Computed values

Calculations on the reaction Ru(tmm)(CO)3 → Ru(tmm)(CO)2* + CO (Ru(tmm)(CO)3 = tricarbonyl(trimethylenemethane)ruthenium) at a full inhibitor layer of butanethiol (bound by BuSH → C4H9S* + H*; 0.7 per nm²) on dried non-crystalline SiO2 featuring exposed, strained Si sites and free OH groups at an areal density of 1.4 nm⁻² (surface cell area 1.45 nm²) with r2SCAN+rVV10 (remark: an unconfirmed saddle; one patch of a glass that a learned potential made; the slab has a lower form) yield a Bader charge of the reacting O atom at the transition state of -1.44 e, a Bader charge of the reacting Ru atom at the transition state of 0.87 e and a Bader charge of the reacting C atom at the transition state of 1.16 e.